First-principles data

1. hexagonal TaRh3 (0001) surface (P63/mmc, #194), film thickness 8.8 Å: optB88-vdW DOS near E_F (about ±0.2 eV) 1.187 states/eV per atom
2. tetragonal Ta4Mo5 (110) surface (I4/mmm, #139), film thickness 20.3 Å: MS0 DOS near E_F (about ±0.2 eV) 0.674 states/eV per atom
3. orthorhombic FeCo5 (010) surface (Cmmm, #65), film thickness 10.5 Å: r²SCAN DOS near E_F (about ±0.2 eV) 0.597 states/eV per atom, spin polarization near E_F -69.21 %, maximum atom-resolved spin moment 2.942 μ_B
4. orthorhombic ZrGe (001) surface (Pnma, #62), film thickness 10.7 Å: r²SCAN DOS near E_F (about ±0.2 eV) 0.451 states/eV per atom
5. tetragonal La2AgSn2 (100) surface (P4/mbm, #127), film thickness 15.2 Å: GGA-PBEsol DOS near E_F (about ±0.2 eV) 0.683 states/eV per atom
6. orthorhombic La2Ir2Ni (100) surface (Immm, #71), film thickness 8.5 Å: GGA-PBEsol DOS near E_F (about ±0.2 eV) 0.973 states/eV per atom
7. tetragonal YCoSi (100) surface (P4/nmm, #129), film thickness 3.9 Å: GGA-PBEsol DOS near E_F (about ±0.2 eV) 0.700 states/eV per atom
8. orthorhombic FeZn2 (010) surface (Cmcm, #63), film thickness 13.9 Å: HSE DOS near E_F (about ±0.2 eV) 0.239 states/eV per atom, spin polarization near E_F 15.09 %, maximum atom-resolved spin moment 2.962 μ_B